First-principles data

Formula & Symmetry & System & Theory & Remark & Result \\
\hline
Al11LaRh & No. 2 & point defect V_{Al}[0] (next to 10 Al), 26-atom supercell & DFT-r2SCAN & - & mean outward shift of the defect site's first shell of neighbours -0.067 Å; largest shift of a host atom 0.182 Å \\
Ag5Rh4 & No. 139 & - & DFT-PBEsol & - & density of states within about 0.4 eV of the Fermi level 1.225 states/eV per atom \\
Sn2GeS2Se4 & C2/m & sheet, 2 layers & r2SCAN+D3(BJ)-ATM & - & electron affinity 5.51 eV \\
Ta4Ti3C7 & R3m & - & DFT-PBEsol & - & density of states within about 0.4 eV of the Fermi level 0.288 states/eV per atom \\
(100) Bi2HgSn2 surface & No. 2 & 13.2 Å thin film & DFT-r2SCAN & doubtful: it includes the strain energy of another functional's geometry & surface energy 0.35 J/m² \\
Ge2Si & C2 & (001) surface, 12.1 Å film, hydrogen-capped & DFT-HSE06 & - & electron affinity 3.46 eV \\
(001) Nb2Si6Ti surface & No. 21 & 13.1 Å thin film & DFT-r2SCAN & - & mean distance to the nearest neighbour 2.560 Å; distance between the film's outermost nuclei 10.94 Å; shortest distance between two atoms 2.543 Å \\
(100) ScTe2 surface & No. 71 & 11.7 Å thin film & DFT-PBEsol & - & mean distance to the nearest neighbour 2.824 Å; distance between the film's outermost nuclei 10.31 Å; shortest distance between two atoms 2.672 Å \\
InNp2Rh2 & No. 127 & - & DFT (LDA) & - & net magnetic moment 1.33 μB per atom \\
Ba4I4Po & No. 12 & point defect Te_{I} (5-fold site), 1 out of 12 & DFT-r2SCAN & - & substitution energy -0.72 eV \\
AuCs5P2 & No. 166 & - & DFT-HSE06 & - & theoretical band gap 1.39 eV \\
(110) Hf3NiRu2 surface & No. 123 & 4.5 Å thin film & optPBE-vdW & - & work function 4.12 eV \\
BeMgP4Pb2 & No. 82 & - & DFT-PBEsol & - & shear modulus (Hill average) 29.98 GPa; Young's modulus (Hill average) 77.30 GPa; elastic constant C11 82.96 GPa; elastic constant C12 49.24 GPa; elastic constant C13 47.48 GPa; elastic constant C33 96.41 GPa \\
(11-20) AsHf4PSb2 surface & No. 164 & 3.8 Å thin film & PET-OMAD-S (machine-learned potential) & - & surface energy 1.18 J/m² \\
(110) Ga2PdRu surface & No. 225 & 4.3 Å thin film & HSEsol & - & density of states within about 0.2 eV of the Fermi level 0.411 states/eV per atom \\
(100) Ga3NP2 surface & No. 119 & 7.3 Å thin film & SCAN & - & electron affinity 4.51 eV \\